Calculated properties

Formula  Symmetry  Case  Functional  Remark  Result
ZrC  Fm-3m  vacancy-assisted iron migration, on Zr's site, paired with a vacancy of Zr  PBEsol on r2SCAN geometries  not checked against measurements  vacancy–solute binding energy, positive for attraction 2.16 eV
3C-GaP  -  Gaᵢ defect, net spin 1 μB at charge +2 and 0 μB at charge +1, in a metastable form at charge +1  r2SCAN  such values missed their lab check  relaxation energy in charge state +2, from the equilibrium geometry of charge state +1 0.10 eV; Huang–Rhys factor on the q = +2 potential energy surface, starting from the q = +1 structure 2.9; ħω_eff, charge state q = +2, along the +2/+1 configuration coordinate 32 meV; relaxation energy in charge state +1, from the equilibrium geometry of charge state +2 0.10 eV; Huang–Rhys factor on the q = +1 potential energy surface, starting from the q = +2 structure 2.8; ħω_eff, charge state q = +1, along the +2/+1 configuration coordinate 32 meV
hydroxylated wurtzite ZnO(0001), with 5.6 bridging OH per nm²  -  surface O atom (bonded to H and Zn, and to Al of the adsorbate; 0.7 Å above the adsorbate-free surface's top heavy atom) beside reacted AlEt3 (split into C4H10Al (on O) and C2H5 (on Zn)), coverage 0.92 per nm²  r2SCAN ΔSCF on r2SCAN+rVV10 geometries  its lab check passed, but had no case like this; the slab has an unscreened polarization field; other products may be lower  final-state relaxation term in BE(O 1s) − BE(substrate O 1s) 1.49 eV
additional silver atom in the amorphous HfSiO₄ matrix  -  charge -1, Fermi level at mid-gap, mean over cells' lowest sites  r2SCAN  not checked against measurements; a learned potential made the glass  heat of solution relative to bulk Ag 2.88 eV; dissolution energy with respect to a free Ag atom 0.01 eV